O2 on an Os monolayer on Rh(111) with 3/4 ML of preadsorbed O | PET-MAD (a learned potential) | energy barrier for O2 dissociation 0.00 eV | O2 dissociative chemisorption energy -4.92 eV
P jump along the Si3+–O–Si4+ linkage in a-SiO2 with one VO (across site 4, Si–O–Si bond angle of 119°, q = +1) | HSE06 | formation energy referenced to the atom in crystalline Si and the host in the same charge state 0.747 eV | hop reaction energy (EFS − EIS) 0.433 eV | energy barrier for the hop 1.11 eV
Si jump along the Si(IV)–O–Si(IV) linkage in the amorphous SiO2 network (model G, crossing no. 21, Si–O–Si angle of 130°) | PET-MAD (a learned potential) | formation energy (reference: atom in c-Si) 2.85 eV | energy barrier for the hop 1.49 eV
substitutional aluminum impurity at the Si0.5Ge0.5/amorphous Ti0.33(Si,Ge)0.67 junction (sample 4, atomic plane 2, germanium site 4, adjacent to 1 titanium, 3 germanium and 1 silicon atoms) | a tunnelling model on r2SCAN (our DFT code, on VASP's structure) | common logarithm of the specific contact resistance ρc in Ω·cm² -9.17
P-doped a-Ni0.50Si0.50/Si contact sample 2 (dopant on Si site 3, layer 1, coordination: 2 Ni + 2 Si) | HSE06 + spin-orbit coupling | segregation energy E_seg from the bulk -0.783 eV | n-SBH change -0.153 eV
Be migration along O-Ge-O (Ge substituting for Si⁴⁺) at the Si(110)/SiO2 interface under +1.9% strain (model B, around site 8, Si-O-Si angles 129° and 139°) | PET-MAD (a learned potential) | hop reaction energy (EFS − EIS) 0.101 eV | energy barrier for the hop 0.936 eV
Ga for Si in plane 3 (site 1, with 4 Si as neighbours) at a contact of amorphous Zr0.50Si0.50 on Si, sample 3 | HSE06 (VASP, unrelaxed) | segregation energy E_seg from the bulk -0.747 eV | n-SBH change 0.639 eV
O on a monolayer Ni skin over a Rh interlayer on Ni(111) | PET-MAD (a learned potential) | adsorption energy ΔE_O at θ = 1/4 ML -3.94 eV | differential adsorption energy of oxygen on going from 1/4 to 1/2 monolayer -2.73 eV | O adsorption energy (θ = 1/2 → 1 ML) -0.634 eV | perpendicular stretch frequency ν⊥ of O adatoms at 1/4 ML 554 cm⁻¹